Compound	Space group	Case	Theory	Remark	Surface formation energy [J m⁻²]
(101) TiFeSb surface	P42/mmc	-	r2SCAN meta-GGA	-	1.40
(015) CuMnS2 surface	Pnma	-	r2SCAN meta-GGA	-	0.45
(331) Fe3Pd surface	Fm-3m	-	r2SCAN meta-GGA	-	2.13
(411) neodymium digermanate surface	Fd-3m	-	r2SCAN meta-GGA	-	1.51
SmTc2Si2	I4/mmm	(001) surface	r2SCAN meta-GGA	-	1.64
MgAs2O6	P-31m	(0001) surface	r²SCAN+rVV10	-	1.26
Be19Sn3Ge20P38	P2	(110) surface	r2SCAN meta-GGA	may be polar	1.08
(101) Ni3GaAlSi4 surface	Imm2	without spin polarization	r2SCAN meta-GGA	-	1.44
(111) IrSn2 surface	Fm-3m	-	r2SCAN meta-GGA	-	0.82
(0001) ScTi6C3O6 surface	P-31m	-	r2SCAN meta-GGA	-	1.33
YOs3Be2Al6	P6/mmm	(20-21) surface	r2SCAN meta-GGA	-	1.59
(010) La3InTe2 surface	Cmcm	-	r²SCAN+rVV10	-	0.57
(110) Sc7Ga(AsO4)8 surface	I-42m	-	r2SCAN meta-GGA	-	0.65
(02-21) La7YO12 surface	P3m1	-	r2SCAN meta-GGA	-	0.79
(11-20) Co3BeAl2 surface	P-3m1	without spin polarization	r2SCAN meta-GGA	-	2.73
Ir2Ga	P2/m	(10-1) surface	r2SCAN meta-GGA	-	2.09
(130) W3NiB3 surface	Cmcm	without spin polarization	r2SCAN meta-GGA	-	3.04
(100) CsB2C4N surface	Amm2	-	r²SCAN+rVV10	may be polar	0.63
LaMgPd	P-62m	(11-20) surface, another cut	r2SCAN meta-GGA	-	0.99
HfTi3N4	P63/mmc	(10-12) surface	r2SCAN meta-GGA	-	2.03
(101) Zn2Sn3Ta2O13 surface	P-1	-	r2SCAN meta-GGA	-	1.29
ThCoGa	P4/nmm	(001) surface	r2SCAN meta-GGA	-	0.63
(10-11) V4Mo3Tc surface	R-3m	-	r2SCAN meta-GGA	-	3.34
Hf3CoIrCuInSb2	P3m1	(0001) surface, no spin	r2SCAN meta-GGA	may be polar	1.65